[r²SCAN+rVV10] Co3 Cs1 O6 (010) surface (C2/m, No. 12), 8.4 Å slab: net moment = 0.40 μB per atom
[PET-OMat-S (machine-learned potential)] Cd1 S3 Se2 Zn4 (I-4m2, No. 119): volume = 22.6 Å³ per atom